ordered Sr₀.₅Ca₀.₅H₂ [Pmn2₁, orthorhombic] / SevenNet-l3i5 (machine-learned potential) (remark: without LO-TO splitting) / highest optical phonon frequency at Γ 1121 cm^-1
Fe₄Mn₃SnO₁₂ (iron manganese tin oxide) [C2/m, monoclinic] / PBE+U / cell length a 10.65 Å / lattice constant b 7.564 Å / unit cell dimension c 7.510 Å / lattice angle β of the conventional cell 134.8 °
KBaFe₄As₄ (potassium barium iron arsenide) [C2/m, monoclinic], (100)-plane biaxial strain: +1.5% / PBEsol / cell length a 13.30 Å / lattice constant b 3.880 Å / unit cell dimension c 7.713 Å / volumetric mass density 6.097 g cm⁻³ / average nearest-neighbour interatomic distance 2.512 Å / d_min(As–first shell) 2.302 Å
La₂MnAlO₆ (lanthanum manganese aluminum oxide) [R3̄, rhombohedral] / PBEsol (remark: doubtful: it includes the strain energy of another functional's geometry) / formation energy from the elements -2.99 eV per atom
lonsdaleite (carbon), at 8 GPa / PBEsol / m_e* 0.37 m0 [experiment: C (diamond, Fd-3m) at ambient pressure: electron mass = 0.386 m_e (single crystal, conductivity, time-resolved cyclotron resonance)]
SnPbGe₂ (tin lead germanide) [Pmm2, orthorhombic] / PBE / atomic volume 31.9 Å^3/atom
MnFeNi2 [Pmmm], +3.6% shear strain between [010] and [001] / PET-OMat-S (machine-learned potential) (remark: not the ground state; doubtful: it relaxed to a cell whose proportions differ from the given one's by over 8%) / strain energy 5.009 meV atom⁻¹ / shear stress τ 3.783 GPa
Ni₃Au₃Sn₂ intermetallic [R3̄m, rhombohedral], (112̄0)-plane biaxial strain: -1.5% / PBEsol / unit cell dimension c 23.26 Å / volumetric mass density 13.29 g cm⁻³ / average nearest-neighbour interatomic distance 2.571 Å / d_min(Sn–first shell) 2.489 Å / longest center-to-vertex distance in the Sn coordination polyhedron 2.883 Å / ε_⊥ (normal to the (112̄0) plane) 2.130 %
CoNi3 [R-3m] / LDA / theoretical band gap 0.00 eV
Li₂CuBi intermetallic [Fm3̄m, cubic], at 4 GPa / PET-MAD-S 1.6 (machine-learned potential) (remark: without LO-TO splitting) / highest optical phonon frequency at Γ 368 cm^-1
cubic cesium thallium trichloride [Fm3̄m, cubic] / LDA / formation energy from the elements -1.48 eV per atom
yttrium tantalate [P2₁/c, monoclinic] / HSE06 / theoretical band gap 4.22 eV [experiment: YTaO4 (phase not stated): optical gap = 5.0 eV (luminescence excitation spectrum)]
Hf₃Ta₂ intermetallic [P3m1, trigonal], lattice parameters set to Ti₃Ta₂ values / PBEsol / electronic density of states near the Fermi level (within about 0.2 eV) 1.153 states/eV per atom
rutile GeO2 [P42/mnm] / r2SCAN / theoretical band gap 2.28 eV [experiment: band gap = 4.68 eV (rutile)]
SrLa [R-3m] / AM05 / theoretical band gap 0.00 eV
ordered HgTe₀.₅S₀.₅ [Ima2, orthorhombic] / TPSS (remark: doubtful: it includes the strain energy of another functional's geometry) / formation energy from the elements 0.14 eV per atom